{"compound": "tantalum-doped Zn₂SnO₄ (P₄₁₂₂) with Ta substituting on 6.25% of Sn sites (7.7×10²⁰ cm⁻³)", "system": "periodic dopants in charge state q = 0, undoped lattice parameters from r2SCAN, w/o SOC", "method": "LAK on r2SCAN geometries", "remark": "the same calculation in HSE06 missed its lab check", "calculated electron-induced band gap change in the pristine host (jellium model, equal carrier density) [eV]": -0.004, "increase in the absorption threshold energy on adding the same number of electrons to the undoped host in jellium [eV]": 0.940, "electron optical effective mass (undoped host, same electron concentration, jellium background) [m_e]": 0.399, "unscreened free-carrier plasma energy of the undoped crystal with as many electrons and a uniform neutralising background [eV]": 1.63}
{"compound": "sulfur-doped GaAlAs₂ (P-4m2) containing 6.8×10²⁰ cm⁻³ of substitutional S_As (3.12% of that sublattice)", "system": "neutral dopants arranged periodically in an ordered alloy, fixed undoped r2SCAN cell, without spin-orbit interaction", "method": "r2SCAN", "remark": "the same calculation in HSE06 missed its lab check", "calculated electron-induced band gap change in the pristine host (jellium model, equal carrier density) [eV]": -0.003}
{"compound": "β-Ga₂O₃ (space group C2/m) doped with 1.6×10²¹ cm⁻³ Ta (4.17% substitution on the Ga sublattice)", "system": "neutral impurity under periodic boundary conditions, site surrounded by 6 O, site-symmetry group m (Cs), cell held at the undoped r2SCAN lattice, without spin-orbit coupling", "method": "LAK on r2SCAN geometries", "remark": "the same calculation in HSE06 missed its lab check", "calculated electron-induced band gap change in the pristine host (jellium model, equal carrier density) [eV]": -0.009, "increase in the absorption threshold energy on adding the same number of electrons to the undoped host in jellium [eV]": 1.345, "electron optical effective mass (undoped host, same electron concentration, jellium background) [m_e]": 0.482, "unscreened free-carrier plasma energy of the undoped crystal with as many electrons and a uniform neutralising background [eV]": 2.13}
{"compound": "Nb-doped ZnO (P63mc, 1.39% of Zn sites substituted, 5.9×10²⁰ cm⁻³)", "system": "neutral dopant superlattice, lattice fixed at the undoped r2SCAN value, Cs site, without SOC", "method": "TASK on r2SCAN geometries", "remark": "the same calculation in HSE06 missed its lab check; another form is close in energy, and other methods may prefer it", "calculated electron-induced band gap change in the pristine host (jellium model, equal carrier density) [eV]": -0.061, "increase in the absorption threshold energy on adding the same number of electrons to the undoped host in jellium [eV]": 1.230, "electron optical effective mass (undoped host, same electron concentration, jellium background) [m_e]": 0.458, "unscreened free-carrier plasma energy of the undoped crystal with as many electrons and a uniform neutralising background [eV]": 1.88}